Simulation summary

* amorphous InGaZnO4 of low density (5.24 g/cm³), O atom (bonded to 2 In and 1 Ga; to 2 In, 1 Ga and 1 Zn without the defect; 2.57 Å from the defect) at an O vacancy (charge 0; the missing O was bonded to 2 In, 1 Ga and 1 Zn; nearest metals Ga at 1.6 Å, Zn at 1.7 Å, In at 2.5 Å, In at 3.2 Å and Ga at 3.8 Å): r²SCAN (remark: not checked against measurements; a learned potential made the glass; with the core hole its sign may differ) O 1s BE shift (initial state only) vs. mean O BE of the defect-free film 0.29 eV, initial-state ΔBE(O 1s) vs. the same atom without the defect 0.03 eV
* Ge-alloyed polar Pca2₁ Hf₀.₅Zr₀.₅O₂ with Ge on 6.25% of cation sites, (001) film with εxx = εyy = +2% in the film plane, one quasirandom Hf₁₅Zr₁₅Ge₂O₆₄ supercell, monodomain, index 1 for the long axis, index 3 for the polarization direction relative to fluorite: PBEsol (remark: not checked against measurements) clamped-film piezoelectric coefficient d33,f along the film normal -7.34 pm/V
* (Ca, Ti)-codoped w-GaN with Ca on 12.5% and Ti on 12.5% of cation sites, fully relaxed Ga₃₆Ca₆Ti₆N₄₈ supercell, one special quasi-random structure: HSE06 (remark: not checked against measurements) low-frequency dielectric constant for E ⊥ c, clamped cell 10.88, clamped static relative permittivity along the c axis 12.49
* amorphous phase of In-Ga-Zn-O with 2:1:2 cation stoichiometry, Zn atom (bonded to 5 O; 3.87 Å from the defect) at interstitial H (charge +1; as a hydroxyl; nearest metals Ga at 2.4 Å, In at 2.4 Å, In at 2.7 Å, Zn at 2.8 Å and Zn at 3.0 Å): r²SCAN (remark: such values missed their lab check; a learned potential made the glass) zinc-67 quadrupolar coupling C_Q -7.3 MHz, asymmetry parameter of the nuclear quadrupole interaction 0.35
* self-trapped holes (a peroxide at charge +2) in amorphous In-Zn oxide (In:Zn = 2:1), on atoms within a few Å of an O site at the top of the valence band, originally bonded to Zn at 1.98 Å, Zn at 1.98 Å, In at 2.09 Å, In at 2.21 Å, Fermi level at the conduction band minimum, against the perfect film: HISS (remark: a learned potential made the glass; not checked against measurements, and a related check on crystals missed; one site in one model) E_f (q = +2) 3.40 eV
* amorphous In-Ga-Zn oxide (In:Ga:Zn = 5:1:6), O atom (neighbours Ga at 1.85 Å (which has 4 O), In at 2.03 Å (5 O), In at 2.18 Å (5 O); 2.85 Å from the defect) at an O vacancy holding one H (charge +1; as H on metal; the missing O was bonded to 3 In; nearest metals In at 2.1 Å, In at 2.3 Å, In at 2.6 Å, In at 2.9 Å and In at 3.3 Å): r2SCAN ΔSCF (remark: not checked against measurements; a learned potential made the glass; without the cell's charged background, about 0.2 eV higher per unit of positive charge) oxygen 1s core-level binding energy minus its mean value in the film without defects 0.33 eV
* reaction NbH3Cp2(g) + 43/12 SiH2I2(g) → NbSi2(s) + 19/12 SiI4(g) + 10/3 CH3CCH(g) + 3 H2(g) + 5/6 HI(g): rev-vdW-DF2 (remark: this method missed its lab check, putting depositions too far uphill) electronic energy change of the reaction, ΔE 3.85 eV, ΔG at 200 °C with each gas at 1 bar 0.93 eV, ΔG at 300 °C with each gas at 1 bar 0.34 eV, ΔG at 400 °C with each gas at 1 bar -0.24 eV
* bulk ZnO (P63mc) in which fluorine occupies 2.78% of the oxygen positions (impurity density 1.2×10²¹ cm⁻³), neutral dopants arranged periodically, fixed undoped r2SCAN cell, without spin-orbit interaction: r²SCAN (remark: the same calculation in HSE06 missed its lab check) c-axis optical effective mass of the undoped host at the same electron density in the rigid-band approximation 0.457 m_0, conductivity effective mass perpendicular to c (pristine host, rigid-band model, same electron density) 0.477 m_0
* clean (100) surface of tungsten, one impact of a neutral 8 eV He atom, incident at 90° to the surface plane, undeflected path 0.70 and 1.64 Å from W atoms at the top and 1.5 Å below it, respectively, target temperature 0 K, depth increasing inward from the highest host atom: r2SCAN molecular dynamics (remark: one trajectory, not a mean) kinetic energy of the projectile at t = 0.7 fs 7.98 eV, kinetic energy of the projectile at t = 4 fs 7.91 eV, kinetic energy of the projectile at t = 7.3 fs 7.77 eV, kinetic energy of the projectile at t = 10.7 fs 6.75 eV, kinetic energy of the projectile at t = 13.8 fs 2.07 eV, kinetic energy of the projectile at t = 15.9 fs 4.03 eV
* gaseous Zr(SiMe3)Cl3, name: trichloro(trimethylsilyl)zirconium: ωB97M-V//ωB97X-D3(BJ) √⟨r²⟩ of the orbital emptied upon vertical ionization 1.9 Å
* elementary step RuH₂(PF₃)₄* → RuH₂(PF₃)₃* + PF₃* over Ru(0001) in the presence of 5.7 preadsorbed CO species per nm², supercell area of 1.59 nm²: rev-vdW-DF2 (remark: further bonds break past the saddle) Ru–P distance in the transition state, breaking bond 3.15 Å, ν‡ (magnitude of the imaginary frequency, fixed slab) 53 cm-1, net Bader charge of the adsorbate at the transition state -0.41 e, ZPVE correction to the forward barrier height -0.03 eV
* an O vacancy near the interface of amorphous HfO2 on amorphous InGaZn4O7, 5.5 Å into the amorphous InGaZn4O7 from interface 1, at a site bonded to 1 In + 3 Zn, Fermi level at the VBM of amorphous InGaZn4O7, against O2 molecules: HISS (remark: one site in one model; a nearby site is lower; a lower state of another sort isn't counted; not converged with the cell's size; a lower structure may be missing; not checked against measurements) E_f (q = +2) -2.11 eV
* interstitial O in amorphous In-Ga-O with an In/Ga atomic ratio of 1/1, at a site where it rests at charge 0 as a peroxide ion, with O bonded to Ga at 1.89 Å, In at 2.21 Å, and O bonded to In at 2.15 Å, Ga at 2.27 Å, In at 2.37 Å: r²SCAN (remark: a learned potential made the glass; not checked against measurements, and a related check on crystals missed; a single hole may be bound too weakly; one site in one model) acceptor level (0/−) below Ec 0.75 eV, double acceptor level (−/2−) below Ec 0.78 eV, acceptor level (0/−) above Ev 0.76 eV, double acceptor level (−/2−) above Ev 0.74 eV
* gas-phase dissociative electron attachment e⁻ + ZnH(OMe) → ZnH⁻ + OCH3: PBE0-D3(BJ)//ωB97X-D3(BJ) (remark: not checked against measurements) minimum energy thermochemically required for the reaction at 0 K 2.70 eV
* Si(001)-(2×1) surface covered with adsorbed hydrogen, loss peak (mostly the Si-H stretch of SiH2 bonded to two Si; the lower in wavenumber of 2 such) in the infrared difference spectrum (after less before, reacting groups only, field normal to the surface, 20 cm-1 line width) of the step H* + H* → H2(g) (with both atoms from the first of two neighbouring top atoms that aren't dimerised (SiH-H and GeH-H); each site atom also has an outer H), 2.4 nm² surface cell: r2SCAN+rVV10 (remark: not checked against measurements; this method's intensities are noisy on Si and Ge, and weak ones by twofold or more; the product may have lower forms) IR intensity loss per cell (equivalent single line of the same peak height) 4.8 km/mol
* Al-Ta compound Al₃Ta (I4/mmm, No. 139), Cl substituting for Al in an off-center position, Al 4d site, D0_22 structure: PBEsol + defect scattering theory (remark: not checked against measurements; only the initial slope, as a whole at.% may add far less; spin-orbit coupling would change it) direction-averaged residual resistivity per atomic percent in the dilute limit 197 μΩ cm per at.%
* amorphous phase of In-Ga-Zn-O with 1:1:4 cation stoichiometry, Zn atom (bonded to 4 O; 3.84 Å from the defect) at an O vacancy holding two H (charge 0; as two H on metals; the missing O was bonded to 1 Ga and 2 Zn; nearest metals Zn at 1.8 Å, Zn at 1.9 Å, Ga at 2.4 Å, Zn at 3.3 Å and Ga at 3.3 Å): HSE06 on r2SCAN geometries (remark: such values missed their lab check; a learned potential made the glass) zinc-67 quadrupolar coupling C_Q 16.9 MHz
* gas-phase reaction In(NMe2)(OH)2 → In(OH)2 + NMe2: CCSD(T)//PBE0-D3(BJ) (remark: not checked against measurements) reaction enthalpy for bond cleavage at 298 K 231.4 kJ mol⁻¹
* the gas-phase dissociative electron attachment e⁻ + Zn(OH)(Me-amd) → Zn(Me-amd) + OH⁻, Me-amd: N,N'-dimethylacetamidinato: r2SCAN-D4//ωB97X-D3(BJ) (remark: not checked against measurements) minimum energy thermochemically required for the reaction at 0 K 2.50 eV
* an O vacancy near the interface of SiO2 on the polar faces of GaN, 4.1 Å into the amorphous SiO2 from interface 2, the N face, (000-1), of GaN against SiO2, at a site bonded to 2 Si: HSE06 (remark: one site in one model; this method missed its lab check; includes rebonding) ΔQ = (Σ mi ΔR_i²)^½ between charge states +2 and 0 10.6 amu^½ Å
* amorphous SiO2 with 4.1 OH per nm², reaction C6H15OSi* + H* → C6H16OSi at a full inhibitor layer of (tert-butyl)(dimethylamino)dimethylsilane (bound by SiMe2(tBu)(NMe2) + H* → SiC6H15* + C2H7N; 2.1 per nm²), 1.45 nm² cell: r2SCAN+rVV10 (remark: one patch of a glass that a learned potential made; the slab has a lower form) H–O separation at the saddle point for the bond that forms 1.03 Å, O–Si separation at the saddle point for the bond that forms 2.11 Å, O–H separation at the saddle point for the bond that breaks 1.53 Å, O–Si separation at the saddle point for the bond that breaks 1.74 Å, TS imaginary frequency (lower bound) 221 cm-1, ZPE contribution to the barrier height -0.06 eV
* β-Si3N4 (P63/m), interstitial Rh, net spin 0 μB at charge -1 and 1 μB at charge -2: r²SCAN (remark: one charge is never the lowest (negative U); such energies were too low in their lab check) vertical optical transition energy for electron ionization at q = -2 1.20 eV, vertical emission energy for radiative hole capture at charge state -2 3.79 eV
* thermal (plasma-free) ALD of Rh on Rh(111), Rh(CH₂CHCH₂)(CO)₂ + H₂O₂ chemistry, doses: 10 Pa for 2 s then 100 Pa for 10 s, with 5 s purges: a mean-field microkinetic model on rev-vdW-DF2 (worse than guessing on published processes) (remark: this model missed its lab check; depends on steps whose barriers are unknown; the model has no sink for the precursor's carbon, so any that stays limits growth; no growth of Rh, with solid C favoured; that may be false, as this functional puts deposition too far uphill) net areal density of Rh atoms added per cycle at 100 °C 0.00 atoms/nm²
* tantalum nitride (TaN) (P6̄m2, No. 187), decohesion between adjacent (112̄0) planes, WC-type crystal, split between atomic layers separated by 1.47 Å, exposing tantalum and nitrogen on each side: r²SCAN (remark: r2SCAN probably overstates the clean faces' magnetism) rigid decohesion energy at an opening of 0.15 Å 0.294 J m-2, rigid decohesion energy at an opening of 0.3 Å 1.011 J m-2, rigid decohesion energy at an opening of 0.45 Å 1.948 J m-2, rigid decohesion energy at an opening of 0.55 Å 2.621 J m-2, rigid decohesion energy at an opening of 0.6 Å 2.959 J m-2, rigid decohesion energy at an opening of 0.8 Å 4.256 J m-2
* Hf-alloyed anatase TiO₂ with 4 Hf on the Ti sublattice per 8 formula units, one SQS supercell relaxed to zero stress, P21 symmetry: HSE06 on r2SCAN+rVV10 geometries (remark: not checked against measurements) calculated Eg 3.85 eV
* otherwise H-saturated 4H-SiC(0001̄), reaction NH2* → NH* + H* (decomposition of an adsorbed fragment; the group's H moves to a surface C atom that is two bonds from its site) at two neighbouring top atoms (C-NH2 and bare C), 0.98 nm² supercell: transition-state theory on HSE06-D3(BJ)//r2SCAN+rVV10 (remark: r2SCAN+rVV10 missed its lab check on barriers) log10 k (k in s⁻¹) at 1100 °C 8.7, log10 k (k in s⁻¹) at 1350 °C 9.4, log10 k (k in s⁻¹) at 1600 °C 9.9
* amorphous phase of In-Ga-Zn-O with 4:1:1 cation stoichiometry, O atom (bonded to 4 In; 3.22 Å from the defect) at an O vacancy (charge 0; the missing O was bonded to 3 In and 1 Zn; nearest metals Zn at 1.9 Å, In at 2.0 Å, In at 2.1 Å, In at 2.3 Å and In at 3.7 Å): LAK on r2SCAN geometries (remark: such values missed their lab check; a learned potential made the glass; it may ionize in a larger cell) ¹⁷O quadrupole coupling constant (C_Q) -1.10 MHz
* same-plane pair of adjacent tellurium vacancies in an isolated GaTe monolayer: HSE06 (remark: a charge is only barely stable) most stable charge state for EF at midgap 0.00 e, q_max (stable charge states) 2 e, minimum stable charge state -2 e
* methyl-terminated OSG (SiCOH) with Me/Si ≈ 0.67 (Si₂₇C₁₈O₄₅H₅₄ cell), reaction Si-O + HF → Si-F + H-O of one molecule with one Si-O bond, average of 3 typical bonds: rev-vdW-DF2 on r2SCAN+rVV10 geometries (remark: the same calculation in r2SCAN+rVV10 missed its lab check on reaction energies; the glass is a bond-switching model) net reaction energy E_rxn (reference: molecule in vacuum and empty glass matrix, negative values favorable) -0.27 eV
* a regular Si-O bond near the interface of orthorhombic Hf0.5Zr0.5O2(100) on amorphous SiO2, 0.6 Å into the amorphous SiO2 from interface 1, total charge 0, reaction: among the atoms of Si-O + H2O, a step that breaks Hf-O, Hf-O and O-H and forms Hf-O and O-H: HISS + transition-state theory with a kT/h prefactor (remark: one path at one site in one model; a more direct path may be much lower; not checked against measurements) common logarithm of the forward rate coefficient in s⁻¹, with zero-point correction, at 125 °C -10.2, common logarithm of the forward rate coefficient in s⁻¹, with zero-point correction, at 400 °C -0.5, log10 of the ZPE-corrected reverse rate constant in s⁻¹ at 125 °C 8.7, log10 of the ZPE-corrected reverse rate constant in s⁻¹ at 400 °C 10.6
* titanium nitride (TiN) (Fm3̄m, No. 225), O at a vacancy trap on the N sublattice, N vacancy creation plus O insertion beside 6 Ti, chemical potentials set by O₂ gas and pure nitrogen: RPBE on rescaled r2SCAN geometries (remark: not checked against measurements) solution energy E_sol excluding zero-point energy -1.63 eV, heat of solution with the ZPE correction calculated in r2SCAN -1.61 eV
* Si₃N₄ on the polar planes of GaN, Ga atom (bonded to 1 H at 1.61 Å and 3 N at 1.95 to 1.97 Å; 0.6 Å into the GaN from the interface at the Ga face (0001) of GaN) in a stack: PBEsol ΔSCF on HSE06 geometries (remark: atoms' shifts narrowly missed their lab check; one small model of the interface) Ga 2p CLS vs. mean BE inside GaN -0.06 eV, initial-state contribution to the Ga 2p core-level shift relative to the mean line inside the GaN 0.03 eV, core-hole screening contribution to the Ga 2p shift with respect to the average line in the interior of the GaN -0.09 eV